{"formula": "MnSnP2", "sg": "I-42d", "xc": "r2SCAN", "energy of formation [eV/atom]": -0.3}
{"formula": "AlF6Li2Na", "sg": "P4_2/n", "xc": "r2SCAN+rVV10", "energy of formation [eV/atom]": -3.5}
{"formula": "Na2Ni3O8Ru", "sg": "P-1", "xc": "r2SCAN+U", "energy of formation [eV/atom]": -1.3}
{"formula": "B6NiSc2", "sg": "Cmmm", "xc": "PBE", "energy of formation [eV/atom]": -0.6}
{"formula": "Al8Ti5", "sg": "C2/m", "xc": "r2SCAN", "energy of formation [eV/atom]": -0.4}
{"formula": "CHf2N4", "sg": "Immm", "xc": "r2SCAN+rVV10", "energy of formation [eV/atom]": -1.3}
{"formula": "AsFeTi", "sg": "Pnma", "xc": "r2SCAN", "energy of formation [eV/atom]": -0.7}
{"formula": "PbMnO3", "sg": "P63mc", "xc": "r2SCAN", "energy of formation [eV/atom]": -1.7}
{"formula": "BaPb5Ti3", "sg": "P6/mmm", "case": "spin-unpolarized", "xc": "r2SCAN", "energy of formation [eV/atom]": -0.2}
{"formula": "Cs3TiF7", "sg": "P4/mbm", "xc": "r2SCAN", "energy of formation [eV/atom]": -3.4}
{"formula": "CrNaO6Tc2", "sg": "R3", "xc": "r2SCAN+U", "energy of formation [eV/atom]": -1.9}
{"formula": "Al2LaO6Y", "sg": "C2/c", "case": "spin-unpolarized", "xc": "PBE", "energy of formation [eV/atom]": -3.3}
{"formula": "B4MoSc", "sg": "P6/mmm", "xc": "r2SCAN", "energy of formation [eV/atom]": -0.7}
{"formula": "Br8N3P3", "sg": "Cm", "xc": "r2SCAN+D4", "energy of formation [eV/atom]": -0.3}
{"formula": "As2AuMn2Ni", "sg": "P-4m2", "xc": "r2SCAN", "energy of formation [eV/atom]": -0.3}
{"formula": "F6Pb2Sn", "sg": "Fmm2", "xc": "r2SCAN", "energy of formation [eV/atom]": -2.5}
{"formula": "Al2CaCd2", "sg": "I4/mmm", "xc": "r2SCAN", "energy of formation [eV/atom]": -0.2}
{"formula": "Bi3O11Pt3", "sg": "Pn-3", "xc": "r2SCAN", "energy of formation [eV/atom]": -1.0}
{"formula": "CoPS", "sg": "P21/c", "case": "no spin", "xc": "r2SCAN", "energy of formation [eV/atom]": -0.6}
{"formula": "VO", "sg": "Cmcm", "xc": "r2SCAN+U+rVV10", "energy of formation [eV/atom]": -2.1, "measured": "VO (face-centred cubic, Fm-3m): formation enthalpy = -431.8 kJ/mol (298 K)"}
{"formula": "S7Se3Ti5", "sg": "Cm", "xc": "r2SCAN+rVV10", "energy of formation [eV/atom]": -1.5}
{"formula": "As2CdMg2", "sg": "Cm", "xc": "r2SCAN+rVV10", "energy of formation [eV/atom]": -0.5}
{"formula": "Cl2Cs2I2Sn", "sg": "Fmm2", "xc": "HSEsol", "energy of formation [eV/atom]": -1.5}
{"formula": "As6NiTh3", "sg": "P4/nmm", "xc": "r2SCAN", "energy of formation [eV/atom]": -1.1}
{"formula": "Cd3K7O8Rb3", "sg": "Cm", "xc": "PBEsol", "energy of formation [eV/atom]": -1.1}
{"formula": "Ba4MnO5", "sg": "Cmcm", "xc": "r2SCAN+U", "energy of formation [eV/atom]": -2.7}
{"formula": "double perovskite GdO6SbSr2", "xc": "r2SCAN", "energy of formation [eV/atom]": -2.9}
{"formula": "Hf2KN3", "sg": "I4/mmm", "xc": "r2SCAN", "energy of formation [eV/atom]": -1.6}
{"formula": "AgBiBr6Cs2", "sg": "C2", "xc": "HSEsol", "energy of formation [eV/atom]": -1.2}
{"formula": "GePbSTe", "sg": "R3m", "xc": "PBE", "energy of formation [eV/atom]": -0.3}
{"formula": "MnO6Sr2Ti", "sg": "P4/mmm", "xc": "r2SCAN+U", "energy of formation [eV/atom]": -3.0}
{"formula": "SrPdO2", "sg": "Cmcm", "xc": "r2SCAN", "energy of formation [eV/atom]": -1.8}